DFT results

Si<sub>0.76</sub>La<sub>0.24</sub>O<sub>1.88</sub> glass
functional: r²SCAN
remark: a learned potential made the glass
static relative permittivity: 7.68

amorphous Co72B28
functional: r²SCAN
remark: a learned potential made the glass
density: 8.157 g/cm^3
mean coordination number: 12.1
mean bond distance: 2.365 Å
formation energy: -0.00339 eV per atom

SiBO<sub>x</sub>N<sub>y</sub> glass (Si:B = 80:20, O:N = 60:40)
functional: r2SCAN with HSE06's shift
remark: a learned potential made the glass
theoretical E<sub>g</sub> (Tauc): 5.17 eV
refractive index at 633 nm: 1.683

amorphous Ge25Si20Ga15S40
functional: a learned potential
density: 3.268 g/cm^3
number density: 41.83 atoms/nm³
mean coordination number: 3.285

amorphous Sb19Ge14S47Te20
functional: r2SCAN with HSE06's shift
remark: a learned potential made the glass
refractive index at 1550 nm: 2.852

Se<sub>0.5</sub>Te<sub>0.3</sub>Ge<sub>0.2</sub> glass
functional: r2SCAN with HSE06's shift
remark: a learned potential made the glass
refractive index at 1550 nm: 3.016

SiO<sub>x</sub>N<sub>y</sub> glass (O:N = 51:49)
functional: r²SCAN
remark: a learned potential made the glass
static relative permittivity: 6.10

Ge<sub>9</sub>Se<sub>9</sub>Te<sub>82</sub> glass
functional: r2SCAN with HSE06's shift
remark: a learned potential made the glass; this method failed a lab check: Tauc gap, between like materials
theoretical E<sub>g</sub> (Tauc): 0.676 eV

Si<sub>0.51</sub>K<sub>0.3</sub>B<sub>0.19</sub>O<sub>1.455</sub> glass
functional: r²SCAN
remark: a learned potential made the glass
static relative permittivity: 5.44

Si<sub>0.59</sub>Al<sub>0.29</sub>Y<sub>0.12</sub>O<sub>1.795</sub> glass
functional: r²SCAN
remark: a learned potential made the glass
formation energy: -3.06 eV per atom

In<sub>0.67</sub>Al<sub>0.33</sub>O<sub>1.5</sub> glass
functional: r²SCAN
remark: a learned potential made the glass
static relative permittivity: 13.8

Ge<sub>15</sub>Se<sub>13</sub>Si<sub>15</sub>Te<sub>57</sub> glass
functional: r2SCAN with HSE06's shift
remark: a learned potential made the glass; this method failed a lab check: Tauc gap, between like materials
theoretical E<sub>g</sub> (Tauc): 0.909 eV

SiAlCaO<sub>x</sub>N<sub>y</sub> glass (Si:Al:Ca = 69:24:7, O:N = 50:50)
functional: r2SCAN with HSE06's shift
remark: a learned potential made the glass
theoretical E<sub>g</sub> (Tauc): 5.23 eV
refractive index at 633 nm: 1.816

Zn<sub>0.65</sub>Ge<sub>0.25</sub>Ga<sub>0.1</sub>O<sub>1.3</sub> glass
functional: r2SCAN+rVV10
remark: a learned potential made the glass
density: 5.137 g/cm^3
elastic modulus: 82.5 GPa
avg. CN of cations: 4.31
mean bond distance: 1.928 Å
formation energy: -1.67 eV per atom

Zn<sub>0.55</sub>Ge<sub>0.28</sub>W<sub>0.17</sub>O<sub>1.62</sub> glass
functional: r2SCAN+rVV10
remark: a learned potential made the glass
density: 5.534 g/cm^3
elastic modulus: 71.7 GPa
avg. CN of cations: 4.46
mean bond distance: 1.901 Å
formation energy: -1.82 eV per atom

Ge<sub>14</sub>Sb<sub>28</sub>Se<sub>58</sub> glass
functional: r2SCAN with HSE06's shift
remark: a learned potential made the glass
refractive index at 1550 nm: 3.115

Se<sub>7</sub>Sn<sub>15</sub>Te<sub>78</sub> glass
functional: r2SCAN with HSE06's shift
remark: a learned potential made the glass; this method failed a lab check: Tauc gap, between like materials
theoretical E<sub>g</sub> (Tauc): 0.297 eV

non-crystalline B<sub>23</sub>Fe<sub>64</sub>Y<sub>13</sub>
functional: r²SCAN
remark: a learned potential made the glass
density: 6.462 g/cm^3
mean coordination number: 11.4
mean bond distance: 2.572 Å
formation energy: 0.00656 eV per atom

Si<sub>0.62</sub>Al<sub>0.38</sub>O<sub>1.81</sub> glass
functional: r2SCAN+rVV10
remark: a learned potential made the glass
density: 2.330 g/cm^3
elastic modulus: 74.2 GPa
avg. CN of cations: 4.06
mean bond distance: 1.673 Å
formation energy: -3.01 eV per atom

Al<sub>0.5</sub>Si<sub>0.28</sub>P<sub>0.12</sub>B<sub>0.1</sub>O<sub>1.76</sub> glass
functional: r2SCAN+rVV10
remark: a learned potential made the glass
density: 2.494 g/cm^3
elastic modulus: 84.9 GPa
avg. CN of cations: 4.09
mean bond distance: 1.679 Å
formation energy: -2.94 eV per atom

Ag<sub>10</sub>Ge<sub>26</sub>Se<sub>37</sub>Te<sub>27</sub> glass
functional: r²SCAN
remark: a learned potential made the glass
static relative permittivity: 19.7

Sb<sub>8</sub>Se<sub>64.2</sub>Si<sub>19</sub>Te<sub>8.8</sub> glass
functional: r2SCAN+D3
remark: a learned potential made the glass
formation energy: -0.244 eV per atom

amorphous Zr73B19Co8
functional: r²SCAN
remark: a learned potential made the glass
density: 6.462 g/cm^3
mean coordination number: 11.8
mean bond distance: 2.976 Å
formation energy: -0.127 eV per atom

SiBAlO<sub>x</sub>N<sub>y</sub> glass (Si:B:Al = 74:19:7, O:N = 95:5)
functional: r2SCAN+rVV10
remark: a learned potential made the glass
density: 2.189 g/cm^3
elastic modulus: 63.0 GPa
avg. CN of cations: 3.81
mean bond distance: 1.600 Å
formation energy: -2.79 eV per atom